Computed values

At the r2SCAN meta-GGA level, zinc-blende BeTe shows a lattice thermal conductivity in its best direction at 300 K by the Boltzmann equation in r2SCAN of 77.28 W/(m K).
According to r2SCAN meta-GGA, X1-La2SiO5 has a lattice thermal conductivity in its best direction at 300 K by the Boltzmann equation in r2SCAN of 3.63 W/(m K).
According to r2SCAN meta-GGA, AgZn2InTe4 (I-42m, #121) has a lattice thermal conductivity in its best direction at 300 K by the Boltzmann equation in r2SCAN of 3.87 W/(m K) and a rise in the lattice thermal conductivity in r2SCAN at 300 K with one isotope of each element of 0.85 %.
At the r2SCAN meta-GGA level, Hg2SiS4 (I-42m, #121) shows a lattice thermal conductivity in its best direction at 300 K by the Boltzmann equation in r2SCAN of 0.55 W/(m K).
According to r2SCAN meta-GGA, Sr2Cu2ZrS5 (C2/m, #12) has a lattice thermal conductivity in its best direction at 300 K by the Boltzmann equation in r2SCAN of 3.04 W/(m K).
At the r²SCAN+rVV10 level, ordered MgTe0.25Se0.75 (R3m, #160) shows a lattice thermal conductivity in its best direction at 300 K by the Boltzmann equation in r2SCAN of 13.09 W/(m K).
At the r2SCAN meta-GGA level, ordered Mg0.5Zn0.5S (Pna2_1, #33) (temperature: 300) shows a lattice thermal conductivity in its best direction at 300 K by the Boltzmann equation in r2SCAN of 13.39 W/(m K), a mean lattice thermal conductivity with one isotope of each element at 300 K by the Boltzmann equation in r2SCAN of 13.14 W/(m K), a share of the heat-carrying phonons' scattering that is by four-phonon collisions at 300 K by the Boltzmann equation in r2SCAN of 8.3 %, a free path beyond which half of the heat is carried at 300 K by the Boltzmann equation in r2SCAN of 178.4 nm, a lattice thermal conductivity along a at 300 K by the Boltzmann equation in r2SCAN of 12.17 W/(m K) and a lattice thermal conductivity along b at 300 K by the Boltzmann equation in r2SCAN of 12.61 W/(m K).
At the r2SCAN meta-GGA level, layered perovskite La2Ti2O7 (P2_1, #4) shows a lattice thermal conductivity in its best direction at 300 K by the Boltzmann equation in r2SCAN of 2.38 W/(m K).
According to r2SCAN meta-GGA, SrTb2Se4 (Pnma, #62) has a lattice thermal conductivity in its best direction at 300 K by the Boltzmann equation in r2SCAN of 2.43 W/(m K).
According to r2SCAN meta-GGA, TlYTe4 (P4/nbm, #125) has a lattice thermal conductivity in its best direction at 300 K by the Boltzmann equation in r2SCAN of 0.78 W/(m K) and a rise in the lattice thermal conductivity in r2SCAN at 300 K with one isotope of each element of 0.54 %.
According to r²SCAN+rVV10, BaMg2Sb2 (P-3m1) has a lattice thermal conductivity in its best direction at 300 K by the Boltzmann equation in r2SCAN of 7.66 W/(m K).
According to r²SCAN+rVV10, Hg2CdTe2S (Imm2, #44) (temperature: 300) (remark: without scattering by electrons) has a lattice thermal conductivity in its best direction at 300 K by the Boltzmann equation in r2SCAN of 0.63 W/(m K), a mean lattice thermal conductivity with one isotope of each element at 300 K by the Boltzmann equation in r2SCAN of 0.51 W/(m K), a lattice thermal conductivity along a at 300 K by the Boltzmann equation in r2SCAN of 0.63 W/(m K), a lattice thermal conductivity along b at 300 K by the Boltzmann equation in r2SCAN of 0.41 W/(m K) and a lattice thermal conductivity along c at 300 K by the Boltzmann equation in r2SCAN of 0.48 W/(m K).
According to r2SCAN meta-GGA, Mo2SbAs3O12 (Pm, #6) has a lattice thermal conductivity in its best direction at 300 K by the Boltzmann equation in r2SCAN of 4.75 W/(m K).
At the r²SCAN+rVV10 level, SrB2O4 (Pbcn) shows a lattice thermal conductivity in its best direction at 300 K by the Boltzmann equation in r2SCAN of 9.72 W/(m K).
At the r2SCAN meta-GGA level, stannite Cu2ZnSiTe4 (I-42m, #121) shows a lattice thermal conductivity in its best direction at 300 K by the Boltzmann equation in r2SCAN of 9.20 W/(m K) and a rise in the lattice thermal conductivity in r2SCAN at 300 K with one isotope of each element of 2.6 %.
At the r2SCAN meta-GGA level, Cu3NbTe2Se2 (Cmm2) shows a lattice thermal conductivity in its best direction at 300 K by the Boltzmann equation in r2SCAN of 4.97 W/(m K).
At the r²SCAN+rVV10 level, BaCdAsF (P4/nmm, #129) shows a lattice thermal conductivity in its best direction at 300 K by the Boltzmann equation in r2SCAN of 4.10 W/(m K) and a rise in the lattice thermal conductivity in r2SCAN with dispersion forces at 300 K with one isotope of each element of 0.44 %.
According to r2SCAN meta-GGA, Ga4As2O9 (Pbam, #55) has a lattice thermal conductivity in its best direction at 300 K by the Boltzmann equation in r2SCAN of 6.11 W/(m K).
According to r2SCAN meta-GGA, MgGa2SiN4 (I-42m, #121) has a lattice thermal conductivity in its best direction at 300 K by the Boltzmann equation in r2SCAN of 88.93 W/(m K) and a rise in the lattice thermal conductivity in r2SCAN at 300 K with one isotope of each element of 6.9 %.
According to r²SCAN+rVV10, HgZnSeS (R3m, #160) has a lattice thermal conductivity in its best direction at 300 K by the Boltzmann equation in r2SCAN of 2.01 W/(m K).
At the r2SCAN meta-GGA level, Cu2ZnSiTeS3 (Cm, #8) shows a lattice thermal conductivity in its best direction at 300 K by the Boltzmann equation in r2SCAN of 6.50 W/(m K).
According to r²SCAN+rVV10, CaMgZnP2 (P3m1) (temperature: 300) has a lattice thermal conductivity in its best direction at 300 K by the Boltzmann equation in r2SCAN of 4.90 W/(m K), a mean lattice thermal conductivity with one isotope of each element at 300 K by the Boltzmann equation in r2SCAN of 4.57 W/(m K), a share of the heat-carrying phonons' scattering that is by four-phonon collisions at 300 K by the Boltzmann equation in r2SCAN of 5.1 %, a free path beyond which half of the heat is carried at 300 K by the Boltzmann equation in r2SCAN of 31.9 nm, a lattice thermal conductivity along a at 300 K by the Boltzmann equation in r2SCAN of 4.90 W/(m K) and a lattice thermal conductivity along b at 300 K by the Boltzmann equation in r2SCAN of 4.90 W/(m K).
At the r2SCAN meta-GGA level, CsDyZnTe3 (Cmcm, #63) shows a lattice thermal conductivity in its best direction at 300 K by the Boltzmann equation in r2SCAN of 1.46 W/(m K).
According to r²SCAN+rVV10, WSeS (Pnma, #62) (temperature: 300) has a lattice thermal conductivity in its best direction at 300 K by the Boltzmann equation in r2SCAN of 80.07 W/(m K), a mean lattice thermal conductivity with one isotope of each element at 300 K by the Boltzmann equation in r2SCAN of 51.68 W/(m K), a share of the heat-carrying phonons' scattering that is by four-phonon collisions at 300 K by the Boltzmann equation in r2SCAN of 2.3 %, a free path beyond which half of the heat is carried at 300 K by the Boltzmann equation in r2SCAN of 189.1 nm, a lattice thermal conductivity along a at 300 K by the Boltzmann equation in r2SCAN of 2.41 W/(m K) and a lattice thermal conductivity along b at 300 K by the Boltzmann equation in r2SCAN of 80.07 W/(m K).